crystal & space group & case & method & remark & result \\
\hline
4H-carborundum & #186 & boron at the silicon position neighboring a carbon monovacancy, on the hexagonal site of C and the quasi-cubic site of Si, net spin 1 μB at charge 0 and 0 μB at charge -1 & r²SCAN + one-dimensional multiphonon theory with HSE06 coupling & such values missed their lab check badly, and real capture can be far faster & direct MPE electron capture cross section at 300 K (initial charge 0) 8e-14 cm² \\
monoclinic HfO2 & P21/c & P on O's site, on the O site with 3 Hf neighbours at a mean 2.08 Å, net spin 1 μB at charge +2 and 0 μB at charge +1, in a metastable form at charge +1 & r²SCAN + one-dimensional multiphonon theory with HSE06 coupling & it has rearranged away from the named sites; one charge is never the lowest (negative U); the host also self-traps holes; such values missed their lab check badly, and real capture can be far faster & hole trapping cross-section at 300 K, direct multiphonon mechanism, trap charge +1 before capture 2.8e-21 cm² \\
beta-trisilicon tetranitride & - & phosphorus at the nitrogen position, on the N site with 3 Si neighbours at a mean 1.74 Å, net spin 1 μB at charge +1 and 0 μB at charge 0, in a metastable form at charge +1 & DD-r²SCAN + one-dimensional multiphonon theory with HSE06 coupling & one charge is never the lowest (negative U); one vibration describes it poorly; from an extrapolated curve; such values missed their lab check badly, and real capture can be far faster & hole trapping cross-section at 300 K, direct multiphonon mechanism, trap charge 0 before capture 6.4e-15 cm² \\